With r2SCAN molecular dynamics, we obtain for one impact of a neutral 25 eV Ar atom on hydroxylated monoclinic HfO2(-111), 2.3 terminal and 2.3 bridging OH groups per square nanometre (incident along the normal, aimed at a point 0.1 Å from the highest Hf atom, on a line that passes 1.78 Å from O 0.7 Å below the top and 0.10 Å from Hf 1.7 Å below the top, slab at 0 K, depths below the host's highest atom, negative above it) (remark: the total energy wasn't well conserved; one trajectory, not a mean) a projectile kinetic energy Ek at time 1.2 fs of 25.03 eV, a projectile kinetic energy Ek at time 7.1 fs of 25.04 eV, a projectile kinetic energy Ek at time 13 fs of 24.90 eV, a projectile kinetic energy Ek at time 18.9 fs of 23.82 eV, a projectile kinetic energy Ek at time 26.2 fs of 13.10 eV and a projectile kinetic energy Ek at time 30.2 fs of 1.22 eV.
Calculations on one impact of a neutral 50 eV Ar atom on (0001) face of β-Si3N4 carrying 6.0 NH2 and 6.0 NH groups per nm², with 5.3 HCl per nm² added (incident along the normal, aimed at a point 0.1 Å from the highest Si atom, on a line that passes 1.22 Å from H 4.1 Å above the top and 0.33 Å from H 3.1 Å above the top, slab at 0 K, at the moment of the greatest force on the projectile) with r2SCAN molecular dynamics (remark: the total energy wasn't well conserved; one trajectory, not a mean) yield an Ek(projectile) of 34.93 eV.
With r2SCAN molecular dynamics, we obtain for one impact of a neutral 25 eV Ar atom on H-passivated Si(111) (one H per top Si) after 7.8 per nm² of H-to-Cl exchange (incident along the normal, on a line that passes 1.72 Å from Cl 2.1 Å above the top and 1.72 Å from Si at the top, slab at 0 K, depths below the host's highest atom, negative above it) (remark: one trajectory, not a mean) a projectile kinetic energy Ek at time 32.9 fs of 15.65 eV, a projectile kinetic energy Ek at time 40.5 fs of 14.97 eV, a projectile kinetic energy Ek at time 79.9 fs of 6.01 eV, a projectile kinetic energy Ek at time 196.3 fs of 0.18 eV, a projectile kinetic energy Ek at time 361.3 fs of 0.02 eV and a projectile kinetic energy Ek at time 529.3 fs of 0.03 eV.
With r2SCAN molecular dynamics, we obtain for one impact of a neutral 5 eV H atom on p(2×2) buckled-dimer model of the bare Si0.5Ge0.5(100) surface (incident along the normal, on a line that passes 0.80 Å from Ge at the top and 1.81 Å from Ge 1.5 Å below the top, slab at 0 K, depths below the host's highest atom, negative above it) (remark: one trajectory, not a mean) a projectile kinetic energy Ek at time 0.3 fs of 5.09 eV, a projectile kinetic energy Ek at time 2.3 fs of 5.28 eV, a projectile kinetic energy Ek at time 4.2 fs of 6.25 eV, a projectile kinetic energy Ek at time 6 fs of 6.78 eV, a projectile kinetic energy Ek at time 7.7 fs of 2.51 eV and a projectile kinetic energy Ek at time 8.4 fs of 3.93 eV.